First-principles data

| compound | space group | system | functional | margin from the conduction edge up to the lowest empty d level by G0W0 from HSE06 [eV] |
|---|---|---|---|---|
| CdNi3XeO8 | R-3m | start: HSE06 | spin-polarised G₀W₀@HSE06 | 2.24 |
| CuMgMnGaO4 | I-4 | start: HSE06 | spin-polarised G₀W₀@HSE06 | 3.69 |
| Ni6CrO8 | Fm-3m | start: HSE06 | spin-polarised G₀W₀@HSE06 | 0.00 |
| Cu3MnInSnO6 | C2 | start: HSE06 | spin-polarised G₀W₀@HSE06 | 3.40 |